First-principles data

crystal; space group; system; method; interlayer binding energy at the HSE06+MBD level [meV Å⁻²]
Te2SO7; Pmn21; scheme: MBD, parts: layers; HSE06+MBD (on r²SCAN+D4's structures); 38.6